First-principles data

A C atom (bonded to 4 Si at 1.74 to 1.85 Å; 2.2 Å from the defect's centre; 1.8 Å into the 4H-SiC from the interface at the Si face (0001) of 4H-SiC) at a C dangling bond (backed by three Si, a C adatom over a second-layer C) (charge 0; spin moment 1 μB; 0.4 Å into the amorphous SiO2 from the interface at the Si face (0001) of 4H-SiC) in a stack of nitrided SiO$_{2}$ on the (0001) and (000-1) faces of 4H-SiC was studied in HSE06 (remark: one small model of the interface), where its q$_{IAO}$(C) in the ground state equals -1.08 e.

An added C atom (bonded to 1 H at 1.09 Å and 3 O at 1.39 to 1.42 Å; 0.6 Å into the amorphous InGaZnO4 from the interface) at C on O's site with added H (charge +4; spin moment 1 μB; 0.4 Å into the amorphous InGaZnO4 from the interface) in a stack of a-Al$_{2}$O$_{3}$-coated a-InGaZnO$_{4}$ was studied in HSE06 (remark: one small model of the interface; includes a wider rearrangement of the stack; atoms move off their sites; a lower structure may be missing), where its q$_{IAO}$(C) in the ground state equals 0.48 e.